We ran rVV10 on C7H6FN3O4S2 (P1, No. 1) (+2.4% biaxial strain in the (001) plane) and found that its calculated min. direct gap is 3.427 eV. When Al4As3Sb (R3m) is calculated with r²SCAN, the calculated min. direct gap is 1.200 eV.